First-principles data

We ran r2SCAN ΔSCF on r2SCAN+rVV10 geometries on a surface Rh atom (bonded to 9 Rh, and to Cl and Ti of the adsorbate; 0.1 Å above the adsorbate-free surface's top heavy atom; one of 2 alike) beside the adsorbed product of the step TiCl4 → TiCl3* + Cl* on uncovered (111) face of rhodium (coverage 1.01 per nm²) (remark: its lab check passed, but had no case like this; the product may have lower forms) and found that its Fermi-referenced Rh 3d5/2 XPS binding energy calibrated to a single measured peak is 306.99 eV, its Rh 3d5/2 chemical shift referenced to the substrate's own Rh 3d5/2 line is -0.23 eV, its Rh 3d5/2 BE shift from the substrate line (initial-state part only) is -0.32 eV and its ΔBE_final(Rh 3d5/2) vs. substrate peak is 0.09 eV.
When AlHI* → AlH* + I* on the Al-terminated θ-CuAl$_2$(001) surface is calculated with rev-vdW-DF2, the d$_{TS}$(Al-I), breaking bond is 3.70 Å, the ν$_{imag}$ of the transition state (magnitude, slab frozen) is 9 cm⁻¹, the transition-state net Bader charge of the adsorbate is -0.86 e and the E$_{ZPE}$(TS) − E$_{ZPE}$(IS) is -0.02 eV.
We ran r2SCAN+rVV10 on ZnO in the NaCl (B1) structure containing 8.33% beryllium on the metal sites (stress-free, one quasi-random Zn44Be4O48 cell) (remark: not checked against measurements) and found that its cell length a is 4.245 Å.
When the gas-phase reaction AuCl(PH3) → AuCl + PH3 is calculated with CCSD(T)//PBE0-D3(BJ), the bond dissociation enthalpy at 298 K is 231.5 kJ mol⁻¹.
We ran DFT-r2SCAN on a Zn atom (bonded to 4 O; 3.35 Å from the defect) at interstitial H (charge -1; as a hydroxyl; nearest metals Zn at 2.6 Å, In at 2.6 Å, In at 2.7 Å, Ga at 3.0 Å and Ga at 3.1 Å) in amorphous In-Ga-Zn-O (In:Ga:Zn = 1:3:2) (remark: not checked against measurements; a learned potential made the glass; metals trap two of the electrons, and in HSE06 such forms are almost never as stable as charge +1; without the cell's charged background, about 0.2 eV higher per unit of positive charge; with the core hole its sign may differ) and found that its initial-state Zn 1s core-level shift (CLS) from the mean Zn binding energy in the defect-free film is -0.59 eV and its defect-induced initial-state shift in the Zn 1s binding energy of the same atom is 0.01 eV.
We ran r2SCAN + SOC on Hg$_2$K (#74) (r2SCAN structure, axes a < b < c) and found that its G/A (ballistic) across (111) is 0.394 ×10¹⁵ S/m².
When I on P's site in zinc-blende InP (F-43m) is calculated with r2SCAN+rVV10, the net atomic charge of I from Bader analysis, defect charge state +2 is -0.46 e.
When the reaction O-H* + HfCl4 → O-HfCl3* + HCl at a full inhibitor layer of (dimethylamino)trimethylsilane (bound by SiMe3(NMe2) + H* → SiC3H9* + C2H7N; 2.0 per nm²) on β-Si$_3$N$_4$(0001) with 6.0 × 10¹⁴ cm⁻² OH and 6.0 × 10¹⁴ cm⁻² NH (1.50 nm² cell, gas at 10 Pa) is calculated with transition-state theory on HSE06-D3(BJ)//r2SCAN+rVV10 (remark: not checked against measurements; from a constrained structure, not a true saddle; the slab has a lower form; with estimated vibrations), the Arrhenius activation energy referenced to the adsorbed state at 250 °C is 1.17 eV, the decadic logarithm of the rate coefficient in s⁻¹ for reaction out of the adsorbed state at 250 °C is 0.3 and the lg of the reactive collision probability at the surface at 250 °C is -13.0.